DFT results

1. (111)-oriented TiN with one NH on every N site of the next growth layer, Cl atom (in ClF, which has no bond to the surface; bonded to F; accepting 2 H bonds from N) of reacted ClF3 (split into ClF2 (on Ti) and F (on Ti)), adsorption density 1.08 nm⁻²: r2SCAN+rVV10 (remark: an idealized termination; other products may be lower) length of the Cl–F bond 1.70 Å, minimum H-to-acceptor distance in H-bonds accepted from nitrogen donors 2.49 Å, z − z(top heavy atom of the adsorbate-free surface) 3.0 Å